Computed values

| compound | symmetry | system | functional | remark | result |
|---|---|---|---|---|---|
| hexagonal InCaN | P6$_{3}$mc, hexagonal | - | r²SCAN | - | ρ$_{calc}$ 5.05 g cm⁻³; cohesion energy 3.75 eV per atom |
| rhombohedral Pr$_{2}$Sr$_{2}$O$_{5}$ | R$\bar{3}$m, rhombohedral | - | r²SCAN | 4f levels left out | calculated energy gap 4.1 eV |
| monoclinic Ti$_{3}$HfNiMgO$_{10}$ | P2/m, monoclinic | - | HSE06 | - | E$_{f}$ -3.0 eV per atom |
| orthorhombic Cd$_{2}$CuTlS$_{4}$ | Pmn2$_{1}$, orthorhombic | - | r2SCAN+rVV10 | - | E$_{f}$ -0.5 eV per atom |
| NaHfTi2N4 | P3m1 | - | r²SCAN | - | ρ$_{calc}$ 6.57 g cm⁻³; cohesion energy 6.08 eV per atom; D(E$_{F}$) 0.298 per eV per atom |
| orthorhombic Al$_{2}$GaP$_{3}$ | Cmc2$_{1}$, orthorhombic | H interstitial | r²SCAN | - | relaxation volume of one H interstitial 10.1 Å3; change in total magnetization of the cell upon insertion of one H atom 0.00 Bohr magnetons |
| (110) cubic TiAlLaSrO$_{6}$ surface | F$\bar{4}$3m, cubic | - | r²SCAN | may be polar | surface energy γ 4.2 J m⁻² |
| cubic CdCm$_{2}$Se$_{4}$ | Fd$\bar{3}$m, cubic | - | r2SCAN+rVV10 | - | E$_{f}$ -1.6 eV per atom |
| (010) orthorhombic RaFrSiPN$_{4}$ surface | Cmc2$_{1}$, orthorhombic | - | band alignment in G0W0 (on r2SCAN's bands) | - | ionisation energy of the most stable surface (G₀W₀) 2.65 eV; electron affinity χ at the G_0W_0 level -1.21 eV |
| tetragonal Y$_{2}$TeO$_{6}$ | P4$_{2}$/mnm, tetragonal | - | HSE06 | - | E$_{f}$ -2.6 eV per atom |
| LiCuCdGeS4 | Pc | - | r²SCAN | - | compression modulus 57 GPa |
| trigonal Al$_{3}$CsSi$_{2}$F$_{18}$ | P$\bar{3}$m1, trigonal | - | r²SCAN | - | magnetic moment per atom 0.0 μB per atom |
| CsCa3O | P4mm | - | GGA-PBEsol | - | ρ$_{calc}$ 2.12 g cm⁻³; decomposition energy ΔE$_{d}$ (compound minus competing phases) 86 meV/atom; D(E$_{F}$) 0.70 per eV per atom |
| tetragonal AlPd$_{7}$Ca$_{2}$ | P4/mmm, tetragonal | - | r²SCAN | - | ρ$_{calc}$ 8.57 g cm⁻³; decomposition energy ΔE$_{d}$ (compound minus competing phases) 42 meV/atom; cohesion energy 4.30 eV per atom; D(E$_{F}$) 0.59 per eV per atom |
| (20$\bar{1}$) monoclinic K$_{9}$BaOC$_{4}$N$_{8}$F surface | P2, monoclinic | - | r²SCAN | - | surface energy γ 0.3 J m⁻² |
| Ca6PtGa2 | P-62m | compare: mixture | RPBE against the same mixture relaxed again | - | RPBE reaction energy for formation from the competing phases 37 meV/atom |